First-principles data

## Zn₄As₂IBr [I-4]
r²SCAN+D3(BJ) results
hole conductivity effective mass (directional harmonic mean): 0.601 m0
highest Γ-point phonon frequency of the simulation cell: 301.6 cm⁻¹
excess enthalpy over a mechanical mixture of I-42d Zn₂AsBr and I-42d Zn₂AsI: 5.040 meV per atom

## Sc₂YN₃ [Pmmn]
LMBJ results
hole conductivity effective mass (directional harmonic mean): 0.407 m0

## MgPbSSe [P-6m2]
LDA results
hole conductivity effective mass (directional harmonic mean): 0.288 m0
shear modulus (VRH average): 28.18 GPa
modulus of elasticity (Hill average): 73.96 GPa
c11: 91.60 GPa
c12: 47.62 GPa

## KTlSSe [I2₁2₁2₁]
TASK results
hole conductivity effective mass (directional harmonic mean): 0.855 m0

## CsRbBi₂S₄ [C2]
PBEsol results
remark: doubtful
hole conductivity effective mass (directional harmonic mean): 3.019 m0

## KCuCdS₂ [Cmme]
r²SCAN results
remark: doubtful
hole conductivity effective mass (directional harmonic mean): 1.233 m0

## LuInSb₂O₈ [Cm]
r²SCAN+D3(BJ)-ATM results
remark: doubtful
hole conductivity effective mass (directional harmonic mean): 7.099 m0

## NaLuPoTe [R3m], 1/1 superlattice
MS0 results
hole conductivity effective mass (directional harmonic mean): 0.259 m0